crystal & symmetry & theory & E$_{f}$ [eV per atom] \\
\hline
TaGe$_{2}$ & Pnma & r²SCAN & -0.15 \\
Sc$_{2}$GeTe$_{4}$ & C2/m & r2SCAN+rVV10 & -1.00 \\
Nb$_{3}$Ni & Pm-3n & r²SCAN & -0.07 \\
Na$_{2}$CuSb & Cmcm & r2SCAN+rVV10 & -0.35 \\
Ca16Ge15O46(CO2) & P-1 & r2SCANh & -2.40 \\
KAg3Te2 & C2/m & r2SCAN+rVV10 & -0.43 \\
Ba15TmHf16O48 & Cm & r2SCAN0 & -3.67 \\
Ti$_{3}$GaC$_{2}$ MAX phase & - & GGA-PBEsol & -0.88 \\